Computed values

## a-SiO2 with a surface OH coverage of 4.1 per nm², reaction OH* + EtOH → OEt* + H2O (EtOH = ethanol), 1.45 nm² supercell
optB88-vdW//r2SCAN+rVV10 results
remark: not checked against measurements; one patch of a glass that a learned potential made; the gaseous product is hardly bound there; the slab has a lower form
E(adsorbed products) − E(separated reactants): -0.25 eV

## the reaction Ni(acac)* + H* → Ni* + Hacac* on Ni(111), Hacac: acetylacetone (enol), acac: acetylacetonate
r2SCAN+rVV10//rev-vdW-DF2 results
remark: this method puts whole depositions too far uphill
ΔEr (each adsorbed species calculated separately): 1.01 eV

## 4H-SiC(0001), with one OH on each top Si atom, reaction O-H* + Ru(EtCp)2 → O-Ru(EtCp)* + EtCpH (Ru(EtCp)2 = bis(ethylcyclopentadienyl)ruthenium), 0.98 nm² cell
HSE06-D3(BJ)//r2SCAN+rVV10 results
remark: not checked against measurements; on the hexagonally stacked one of this polytype's two terraces
ΔEr for non-interacting reactants going to non-interacting products: 1.53 eV

## BH3* dissociation to BH2* + H* on Cl/Mo(110) with 5.3 Cl atoms/nm², surface cell area 1.12 nm²
r2SCAN+rVV10//rev-vdW-DF2 results
remark: not checked against measurements; the layer rearranges into a higher form than its reference, and a lower one may exist
ΔEr (each adsorbed species calculated separately): -0.32 eV

## reaction Ru(cymene)* → Ru(cyclo[C(CH(CH2)(CH3))CHCHC(CH3)CHCH])* + H* on Ru(10-15), cymene: p-cymene
RPBE//rev-vdW-DF2 results
remark: this method puts whole depositions too far uphill
ΔEr (each adsorbed species calculated separately): -0.36 eV

## amorphous HfO2 with 6.7 OH per nm², reaction O-H* + HfCl4 → O-HfCl3* + HCl at a full inhibitor layer of butylphosphonic acid (bound by BuPO3H2 + OH* → PC4H10O3* + H2O; 3.3 per nm²), 1.19 nm² cell
HSE06-D3(BJ)//r2SCAN+rVV10 results
remark: not checked against measurements; one patch of a glass that a learned potential made
E(adsorbed products) − E(separated reactants): -0.62 eV
ΔEr for non-interacting reactants going to non-interacting products: -0.86 eV

## the reaction CH3NCH2CH* → CH3N* + CH2CH* on Ni/Si-terminated NiSi(111)
r2SCAN+rVV10//rev-vdW-DF2 results
remark: not checked against measurements
ΔEr (each adsorbed species calculated separately): -0.70 eV

## the reaction CHCHCHCHCCHC* → CCHCHCHCCHC* + H* on Rh(111)
rev-vdW-DF2 results
remark: not checked against measurements
ΔEr (each adsorbed species calculated separately): -0.17 eV

## Ir(111) with 8.8×10¹⁴ O/cm² on its terrace, etch step *IrO + *O → IrO2(g) (the Ir is an adatom, and takes O from the terrace), 1.02 nm² surface cell
r2SCAN+rVV10 results
remark: not checked against measurements; a structure isn't fully relaxed
reaction energy with the products still adsorbed: -0.95 eV

## elementary step SiCl2CH3* + * → SiClCH3* + Cl* on NiSi2(111) with Si termination
RPBE//rev-vdW-DF2 results
remark: not checked against measurements
ΔEr (each adsorbed species calculated separately): 0.14 eV

## reaction MoCl* → Mo* + Cl* on Si-terminated tetragonal MoSi2(112) precovered with 7.3 Si per nm², surface cell area 1.24 nm²
rev-vdW-DF2 results
remark: this method puts whole depositions too far uphill; the surface itself rearranges; the layer rearranges into a higher form than its reference, and a lower one may exist; the layer rearranges into a lower form than its reference; the search may have missed a lower arrangement of the layer; the products may have a lower form, or attract
ΔEr (each adsorbed species calculated separately): 0.17 eV

## the reaction CH3NC(CH3)N* → CH3C(N)NCH2* + H* on Cu(111)
optB88-vdW//rev-vdW-DF2 results
remark: not checked against measurements
ΔEr (each adsorbed species calculated separately): 0.82 eV

## the reaction TiI* → Ti* + I* on Al-terminated γ-TiAl(110)
r2SCAN+rVV10//rev-vdW-DF2 results
remark: this method puts whole depositions too far uphill; the energy of spin polarization is rev-vdW-DF2's; the slab's lower magnetic state isn't used
ΔEr (each adsorbed species calculated separately): 0.94 eV

## monoclinic ZrO2(-111), hydroxylated (4.5 bridging OH per nm²), reaction Si(nPr)(OMe)3 → Si(nPr)(OMe)2* + OMe* (Si(nPr)(OMe)3 = trimethoxy(propyl)silane), 1.33 nm² supercell
optB88-vdW//r2SCAN+rVV10 results
remark: not checked against measurements
E(adsorbed products) − E(separated reactants): -1.73 eV

## conversion of adsorbed NH3 and adsorbed chlorine into adsorbed NH2 and adsorbed HCl on Al/Co-terminated CoAl(110)
rev-vdW-DF2 results
remark: not checked against measurements
ΔEr (each adsorbed species calculated separately): 1.60 eV

## Si(100)-(2×1), with one H on each dimer atom, etch step (*Si)2SiF2 + F2(g) → (*Si)SiF3 + *SiF (F2 breaking the Si-Si back bond; once the site has reacted with 1 HF), 1.18 nm² cell
rev-vdW-DF2//r2SCAN+rVV10 results
remark: not checked against measurements
reaction energy with the separated reactants as the zero of energy: -7.43 eV